DFT results

gaseous Si(allyl)Cl3, name: (allyl)trichlorosilane | PBE0-D3(BJ)//ωB97X-D3(BJ) (remark: not checked against measurements) | first vertical ionization energy: 9.59 eV | IP_ad: 9.04 eV | adiabatic electron affinity (AEA): 0.48 eV | vertical detachment energy of the anion: 2.65 eV
gaseous HCO, name: formyl radical | B2GP-PLYP-D3(BJ)//ωB97X-D3(BJ) (remark: not checked against measurements) | first vertical ionization energy: 9.36 eV | adiabatic electron affinity (AEA): 0.20 eV | vertical detachment energy of the anion: 0.49 eV
gaseous Ta(NMe2)4, name: tetrakis(dimethylamido)tantalum | ωB97M-V//ωB97X-D3(BJ) (remark: not checked against measurements) | first vertical ionization energy: 5.15 eV | IP_ad: 4.42 eV
gaseous CoCl2(NH3), name: amminedichlorocobalt | B2GP-PLYP-D3(BJ)//ωB97X-D3(BJ) (remark: not checked against measurements) | first vertical ionization energy: 9.60 eV | IP_ad: 9.26 eV | electron affinity at the fixed neutral geometry: 1.57 eV | electron affinity (adiabatic, anion in loosely held pieces): 1.83 eV | vertical detachment energy of the anion (weakly bound fragments): 3.00 eV
gaseous InH3(NHMe2), name: (dimethylamine)trihydridoindium | CCSD(T)//ωB97X-D3(BJ) (remark: not checked against measurements) | first vertical ionization energy: 9.52 eV | first adiabatic ionization energy (cation fragmented but still loosely held together): 7.52 eV
gaseous SiMe3(Me-amd), name: (N,N'-dimethylacetamidinato)trimethylsilane | r²SCAN-D4//ωB97X-D3(BJ) (remark: not checked against measurements) | first vertical ionization energy: 7.51 eV | IP_ad: 7.19 eV
gaseous [GaH3]2, name: gallium trihydride dimer | r²SCAN-D4//ωB97X-D3(BJ) (remark: this method's mean absolute error is over its lab check's limit) | first vertical ionization energy: 10.46 eV
gaseous Co(SiH3)(CO), name: carbonyl(silyl)cobalt | B2GP-PLYP-D3(BJ)//ωB97X-D3(BJ) (remark: not checked against measurements) | first vertical ionization energy: 8.72 eV | IP_ad: 7.70 eV | electron affinity at the fixed neutral geometry: 0.68 eV | adiabatic electron affinity (AEA): 0.88 eV